Simulation summary

crystal, symmetry, system, method, remark, valence band maximum below the vacuum level [eV]
BiBrS, P2₁/m, "2D sheet, 2 layers", TASK, -, 6.9
Cd₃Hg₂S₃Se₂(100) slab, C2, 18.8 Å film, r2SCAN+rVV10, -, 6.1
CdI2-type S₂Si, -, "2D sheet, 1 layer", r2SCAN+D3(BJ), -, 6.7
LaNiP₂Sc(10-10) slab, P6₃mc, 3.5 Å film, r2SCAN+rVV10, -, 2.8
Al₂Ga₂InP₅(100) slab, I-4m2, 7.8 Å film, LDA, -, 5.5
TaOI2, C2/m, "sheet, 2 layers", HSE06+D3, -, 5.6
Al₃Ga₂InP₆(100) slab, C2, 17.6 Å film, WC, -, 5.6
In₅P₄Sb(010) slab, Cm, 6.4 Å film, r2SCAN, -, 5.3
Pb₂S₃Se₃Sn₄(110) slab, P2/m, 7.2 Å film, HSEsol, -, 5.2
AlCsTe₂(101) slab, I4/mcm, 13.9 Å film, vdW-DF3-opt2, -, 4.7
CdF₆Hf(001) slab, Fm-3m, 8.4 Å film, r2SCAN+D3(BJ)-ATM, -, 10.3
Br₂SeSr₂, -, "Cl_Br in a sheet, 1 in 14", r2SCAN, doubtful, 7.0